Q: What does ωB97M-V/C-PCM//B3LYP-D4 give for HF-induced splitting of Sn(OH)$_3$-OSn(OH)$_3$ (SnO$_2$ model cluster) at its Sn–O bond with H$_3$O⁺ as co-reactant under aqueous conditions (3 additional explicit water molecules, 1 M preassociated etchant, incoming ligand binds to the metal first) (remark: this method missed its lab check; includes the metal's uptake of water; the metal may hold too few waters; forms with a further bridge, which can be much lower, were left out)?
A: The Gibbs free energy of the reactant complex relative to the separated reactants at 25 °C is -98.1 kJ mol⁻¹, the G$_{rel}$ of the 1st TS (forming Sn–F bond, 25 °C, zero at separated reactants) is -71.8 kJ mol⁻¹, the Gibbs free energy of the intermediate (bond intact, new non-water ligand on the metal) relative to the separated reactants at 25 °C is -154.1 kJ mol⁻¹, the free energy of the second transition state (Sn–O bond breaking) relative to the isolated reactants at 25 °C is -108.0 kJ mol⁻¹ and the Gibbs free energy of the product complex relative to the separated reactants at 25 °C is -114.5 kJ mol⁻¹.

Task: estimate the optB88-vdW//r2SCAN+rVV10 result for PH3 adsorbed on dimerized Si(100)-(2×1) surface saturated with one Cl atom per dimer atom (1.18 nm² surface unit cell) (remark: not checked against measurements).
Answer: adsorption energy of the intact molecule, negative when bound -0.19 eV

Task: estimate the PBE0-D3(BJ) result for gaseous W(C6H6)2.
Answer: dipole moment of the molecule, μ 0.00 D, HOMO level -3.87 eV, computed HOMO-LUMO separation 3.20 eV, zero-point vibrational energy (ZPVE) 533.7 kJ mol⁻¹, standard molar entropy at 298 K 396 J/(mol K) and harmonic wavenumber of the strongest infrared band 3201 cm⁻¹

Task: estimate the rev-vdW-DF2//r2SCAN+rVV10 result for the reaction Zr* + 4 F* + Hacac(g) → Zr vacancy + ZrF3(acac)(g) + HF(g) at a top Zr atom (originally bonded to 6 F) on ZrF$_4$ (β polymorph), (100) surface (surface unit cell of 1.54 nm²) (remark: r2SCAN+rVV10 missed its lab check on which materials etch).
Answer: energy of the overall reaction per atom removed 2.44 eV

Q: What does LDA give for the rutile polymorph of TiO$_2$ ((111)-oriented film with 50% of the coherent strain on RuO$_2$, C2/m symmetry, axes of the ideal rutile cell, a ≤ b, monodomain at 0 K and fixed strain) (remark: the same calculation in r2SCAN+rVV10 missed its lab check; its symmetry isn't settled; undoped rutile TiO2 comes out much too soft)?
A: The mean static dielectric constant ε$_0$ is 269, the out-of-plane static dielectric constant is 310, the static κ along the a axis is 214, the ε$_b$(0) is 214 and the ε$_c$(0) is 377.

Q: What does ωB97M-V/SMD//B3LYP-D4 with no outer waters give for the aqueous conversion of [Zr(C2H3O2)2(OH)2(H2O)] (distorted pentagonal bipyramidal, singlet, ligand bound by 4 carboxyl O) to [Zr(C2H3O2)2(OH)2(H2O)2] (octahedral, singlet, ligand bound by 2 carboxyl O) (balanced by liquid water; ligand, in any protonation state: acetate) (remark: not checked against measurements)?
A: The standard Gibbs energy difference (products − reactants) at 25 °C is 12.4 kJ mol⁻¹.

Task: estimate the r2SCAN + Boltzmann transport with a constant relaxation time result for B20 ReSi (crystal structure from r2SCAN) (remark: this method missed its lab check on Hall coefficients for a constant mean free path; the mean Hall coefficient's sign depends on the scattering that is assumed).
Answer: ordinary Hall coefficient R$_0$ in the weak-field limit at 295 K (negative for electron-like carriers) -0.336 ×10⁻¹⁰ m³/C

Task: estimate the B2GP-PLYP-D3(BJ)//ωB97X-D3(BJ) result for e + SiHFI → F + SiHI+ + 2e (dissociative ionization, gas phase) (remark: not checked against measurements).
Answer: thermochemical onset at 0 K 13.71 eV